Calculations on FrY$_{3}$F$_{10}$ (space group Fm$\bar{3}$m, no. 225) with r²SCAN + spin-orbit coupling yield a spin splitting of the valence band of 0.00 meV, a valence-band spin-splitting coefficient α of 0.00 eV Å, a conduction-electron spin splitting of 0.00 meV and a coefficient α of the linear-in-k spin splitting in the conduction band of 0.00 eV Å.

Calculations on C$_{5}$H$_{5}$CuN$_{6}$O (space group P2$_{1}$/c, no. 14) with r²SCAN+rVV10 shifted to the HSE06 gap yield a n(0) of 2.07, an ε$_{∞}$ of 4.30, a n(589 nm) of 2.10, a static electronic birefringence of 0.712, a Δn(589 nm) of 0.562 and an E$_{onset}$ (direct absorption, α = 1/μm) of 1.35 eV.

Calculations on C$_{16}$H$_{24}$CoKO$_{10}$ (space group R3, no. 146) with r²SCAN+rVV10 shifted to the HSE06 gap yield a n(0) of 1.62, an ε$_{∞}$ of 2.63, a n(589 nm) of 1.65, a static electronic birefringence of 0.017, a Δn(589 nm) of 0.018 and an Abbe's number of 31.

Calculations on RbScGeS$_{4}$ (space group P2$_{1}$/m, no. 11) with r²SCAN+rVV10 yield a computed bandgap energy of 2.0 eV.